crystal & system & method & remark & result \\
\hline
reaction Co(EtCp)2* → Co(EtCp)* + (EtCp)* on Si-terminated CoSi2(111) precovered with 6.1 Co per nm² & surface cell area 1.49 nm² & RPBE//rev-vdW-DF2 & the path may rise further; only an estimate, as no saddle converged & forward activation barrier from the adsorbed reactant 1.52 eV; transition-state energy relative to the gas-phase reactant 1.37 eV \\
reaction Ru(C2H5)Cp(CO)2* → RuCp(CO)2* + C2H5* on Ru(10-15) precovered with 11.8 H per nm² & surface cell area 1.69 nm² & optB88-vdW//rev-vdW-DF2 & the same calculation in rev-vdW-DF2 missed its lab check on clean surfaces' barriers & forward activation barrier from the adsorbed reactant 0.51 eV; transition-state energy relative to the gas-phase reactant -1.39 eV \\
the reaction Ti(CH3CH(CH2)O)* → Ti* + CH3CH(CH2)O* on Si/Ti-terminated Ti5Si3(0001) & - & optB88-vdW//rev-vdW-DF2 & the same calculation in rev-vdW-DF2 missed its lab check; the barrier may be too low, as DFT didn't follow the whole path & forward activation barrier from the adsorbed reactant 1.37 eV \\
reaction Ir(EtCp)(chd)* → Ir(cyclo[C(CHCH3)CHCHCHCH])(chd)* + H* on Ir(211) & chd: 1,3-cyclohexadiene & RPBE//rev-vdW-DF2 & an adsorbate's ring lies on the surface, and has nearly left its metal; the saddle is mainly another motion than the bond's breaking & forward activation barrier from the adsorbed reactant 0.40 eV \\
CH₃C(CH)NH₂* → CH₃C(C)NH₂* + H* on Pt(111) & - & rev-vdW-DF2 & this method missed its lab check & forward activation barrier from the adsorbed reactant 0.49 eV \\
surface reaction SiH₃Cl* → SiH₃* + Cl* on silicon-terminated tetragonal MoSi₂(112) precovered with 9.7 CO/nm² & surface cell area 1.24 nm² & rev-vdW-DF2 & this method missed its lab check on clean surfaces' barriers; the surface itself rearranges; the layer rearranges into a lower form than its reference; an adsorbed state may be short-lived; the layer has a lower arrangement that the search missed; counts from the reactant's rearranged layer; the top may be too high, as its layer is in a higher form than the reactant's; may include a further rebuilding of the surface; only an estimate, as no saddle converged & forward activation barrier from the adsorbed reactant 1.91 eV \\
reaction Rh(Me-amd)(CO)2* → Rh(CH3NC(CH3)NCH2)(CO)2* + H* on Rh(111) precovered with 10.2 H per nm² & 1.57 nm² cell, Me-amd: N,N'-dimethylacetamidinate & r2SCAN+rVV10//rev-vdW-DF2 & the same calculation in rev-vdW-DF2 missed its lab check on clean surfaces' barriers; a ligand is bound by another atom than usual; the slab's lower magnetic state isn't used & forward activation barrier from the adsorbed reactant 0.89 eV \\
Ni(PF₃)* ⟶ Ni* + PF₃* dissociation on the Al-terminated (10-11) facet of Ni₂Al₃ & - & rev-vdW-DF2 & this method missed its lab check; the barrier may be too low, as DFT didn't follow the whole path; an earlier saddle may be higher & forward activation barrier from the adsorbed reactant 0.94 eV \\
the reaction Mo(cyclo[C(CH2)CHCHCHCHCH])(PhMe)* → Mo(PhMe)* + cyclo[C(CH2)CHCHCHCHCH]* on Mo(110) & - & optB88-vdW//rev-vdW-DF2 & the same calculation in rev-vdW-DF2 missed its lab check; an adsorbate's ring lies on the surface, and has nearly left its metal & forward activation barrier from the adsorbed reactant 0.50 eV \\
adsorbed Al(CH₃)₂ splitting into adsorbed Al(CH₃) and CH₃ on θ-CuAl₂(101) (Al/Cu-terminated) & - & optB88-vdW//rev-vdW-DF2 & the same calculation in rev-vdW-DF2 missed its lab check & forward activation barrier from the adsorbed reactant 0.57 eV \\
Hf(NH₂)I₃(ads) → Hf(NH₂)I₂(ads) + I(ads) on HfN(100) with mixed Hf/N termination & - & r2SCAN+rVV10//rev-vdW-DF2 & the same calculation in rev-vdW-DF2 missed its lab check & forward activation barrier from the adsorbed reactant 0.54 eV \\
bond scission in Ta(NH₂)(HI)I₄* to give Ta(NH₂)I₄* and HI* on the N-terminated ε-TaN(10-11) slab & - & r2SCAN+rVV10//rev-vdW-DF2 & the same calculation in rev-vdW-DF2 missed its lab check; further bonds break past the saddle & forward activation barrier from the adsorbed reactant 0.27 eV \\